1. OsO2Cl2, Os_Cl[0] in a sheet, supercell size: 20 atoms, reference: pure elements: LDA (remark: doubtful: it includes the strain energy of another functional's geometry) energy of formation 4.80 eV
2. (110)-oriented Ti3Au5 surface (space group P4/mmm), 12.0 Å thin film: r²SCAN work function Φ 4.58 eV
3. Ag3SbTe4 (space group C2/m), V_Te[0] (next to 5 Ag and 1 Sb), 24-site supercell: OFR2 mean density of states in a window of roughly ±0.4 eV centred on EF 0.438 states/eV per atom
4. HfTaN2 (space group P-3m1): GGA-PBEsol mean density of states in a window of roughly ±0.2 eV centred on EF 0.404 states/eV per atom, mean Fermi velocity ⟨vF⟩ 4.970 10⁵ m/s
5. Al5P3Sb2 (space group Imm2), Al_P[0] (site 2 of 2), 50-site supercell: GGA-PBEsol (remark: doubtful: it relaxed to a cell whose proportions differ from the given one's by over 8%) net spin magnetization integrated over the cell 0.500 Bohr magnetons, largest local spin magnetic moment μ_spin 0.069 Bohr magnetons
6. (110)-oriented Rb2LaOsO6 surface (space group Fm-3m), 9.0 Å thin film: HSE12s (remark: doubtful: it includes the strain energy of another functional's geometry) surface energy σ 0.64 J/m2
7. Ti10NiSnSb4 (space group C2), V_Ti[0] (6-fold site), 32-site supercell: GGA-PBEsol mean density of states in a window of roughly ±0.4 eV centred on EF 1.145 states/eV per atom
8. AgNbS3 (space group Cmcm): r²SCAN density 5.294 g/cm3, average nearest-neighbor distance 2.491 Å, unit-cell parameter a 3.390 Å, lattice constant b 14.11 Å, c lattice constant 7.789 Å, average nearest-neighbor distance around S (CN = 3) 2.539 Å
9. Sc2ZnO4 (space group Fd-3m), S_O, 3.12% S-doped: HSE unit-cell parameter a 8.788 Å, mean dopant–neighbour distance over the 4 closest atoms 2.398 Å, volumetric strain based on volume per atom 1.845 %
10. LuSbI6 (space group C2): rVV10 (remark: without LO-TO splitting) highest Γ-point phonon frequency 152 cm^-1
11. VPt12Au3 (space group P4/mmm), neutral O interstitial, 32-atom cell, from the pure elements: GGA-PBEsol energy of formation 3.19 eV
12. Y6Au5Sn (space group Cmmm): vdW-DF2 (remark: doubtful: it includes the strain energy of another functional's geometry) formation energy per atom -0.84 eV per atom
13. TaV3Te8 (space group P-6m2), Se_Te (site 4 of 4), substituted fraction x = 1/24: MACE-MPA-0 (machine-learned potential) (remark: doubtful: it includes the strain energy of another functional's geometry) energy of substitution -0.61 eV
14. MoAl5 (space group C2/c), Mn_Mo, substituted fraction x = 1/6: r²SCAN unit-cell parameter a 8.467 Å, lattice constant b 4.887 Å, c lattice constant 9.197 Å, mean dopant–neighbour distance over the 12 closest atoms 2.757 Å, volumetric strain based on volume per atom -0.413 %
15. Ge11Si (space group R3), neutral Ge vacancy (site 4 of 7), 48-atom cell: r²SCAN mean outward NN displacement Δr around the defect -0.297 Å, largest displacement of a host atom 0.424 Å
16. Ba2MgAgAl4 (space group C2/m): r²SCAN formation energy per atom -0.17 eV per atom